First-principles data

Q: What does r²SCAN-D4//ωB97X-D3(BJ) give for the gas-phase addition CrO2Cl2 + HCl → CrO(OH)Cl3 (remark: not checked against measurements)?
A: The ΔH_rxn at 298 K is 68.9 kJ/mol.

Q: What does PW6B95-D3(BJ)//ωB97X-D3(BJ) give for the gas-phase ligand exchange Al(CH3CH(CH3)O)(CH3)2 + SiH3N(CH3)2 → Al(CH3CH(CH3)O)(N(CH3)2)(CH3) + SiH3CH3 (remark: not checked against measurements)?
A: The ΔH_rxn at 298 K is -39.9 kJ/mol.

Task: estimate the ωB97M(2)//PBE0-D3(BJ) result for the gas-phase reaction Mo(NtBu)2(OiPr)2 → Mo(NtBu)2(OH)(OiPr) + propene (remark: not checked against measurements).
Answer: enthalpy of reaction at 298 K 76.6 kJ/mol

Q: What does r²SCAN-D4//ωB97X-D3(BJ) give for the gas-phase protolysis Ru(EtCp)(dmpd) + HCl → Ru(EtCp)Cl + Hdmpd (Hdmpd: 2,4-dimethyl-1,3-pentadiene, dmpd: 2,4-dimethylpentadienyl) (remark: the same calculation in ωB97M-V missed its lab check on transition metals' reaction enthalpies)?
A: The ΔH_rxn at 298 K is 108.4 kJ/mol.

Q: What does ωB97M-V//PBE0-D3(BJ) give for the gas-phase reaction TeBr2 + NH3 → TeBr(NH2) + HBr (remark: not checked against measurements)?
A: The enthalpy of reaction at 298 K is 54.4 kJ/mol, the ΔGr at 298 K and 1 bar is 55 kJ/mol, the ΔGr at 500 K and 1 bar is 54 kJ/mol and the ΔGr at 700 K and 1 bar is 53 kJ/mol.

Task: estimate the r²SCAN-D4//PBE0-D3(BJ) result for the gas-phase reaction Rh(Me-amd)(cod) + NH3 → Rh(NH2)(cod) + HMe-amd (Me-amd: N,N'-dimethylacetamidinato, cod: 1,5-cyclooctadiene) (remark: not checked against measurements).
Answer: enthalpy of reaction at 298 K 135.4 kJ/mol

Q: What does PBE0-D3(BJ) give for the gas-phase reaction RhCp(CO)2 + NH3 → Rh(NH2)(CO)2 + CpH (remark: not checked against measurements)?
A: The enthalpy of reaction at 298 K is 180.7 kJ/mol and the molar reaction entropy Δ_rS_m at 298 K and 1 bar is 31 J/(mol K).

Task: estimate the CCSD(T)//PBE0-D3(BJ) result for the gas-phase reaction In(OMe)3 + H2O → In(OH)(OMe)2 + MeOH (remark: not checked against measurements).
Answer: enthalpy of reaction at 298 K -3.4 kJ/mol

Task: estimate the ωB97M-V//ωB97X-D3(BJ) result for the gas-phase oxidative addition RhCl(CO)2 + SiH4 → RhH(SiH3)Cl(CO)2 (remark: this method missed its lab check on transition metals' reaction enthalpies).
Answer: ΔH_rxn at 298 K -84.4 kJ/mol, reaction Gibbs energy ΔrG at 100 °C and 1 bar -31.5 kJ/mol, reaction Gibbs energy ΔrG at 200 °C and 1 bar -16.8 kJ/mol, reaction Gibbs energy ΔrG at 300 °C and 1 bar -2.3 kJ/mol and reaction Gibbs energy ΔrG at 400 °C and 1 bar 12.1 kJ/mol

Q: What does PW6B95-D3(BJ)//ωB97X-D3(BJ) give for the gas-phase protolysis NiCp2 + N2H4 → Ni(NH2NH)Cp + CpH (remark: the same calculation in ωB97M-V missed its lab check on transition metals' reaction enthalpies)?
A: The ΔH_rxn at 298 K is 110.4 kJ/mol.

Task: estimate the CCSD(T)//PBE0-D3(BJ) result for the gas-phase reaction InH2(NEt2) → InH3 + EtN=CHMe (remark: not checked against measurements).
Answer: enthalpy of reaction at 298 K 94.7 kJ/mol

Q: What does rev-vdW-DF2//PBE0-D3(BJ) give for the gas-phase reaction Sc(acac)3 → Sc(CH3C(O)CHC(CH2)O)(acac) + Hacac (Hacac: acetylacetone (enol), acac: acetylacetonate) (remark: not checked against measurements)?
A: The enthalpy of reaction at 298 K is 255.7 kJ/mol.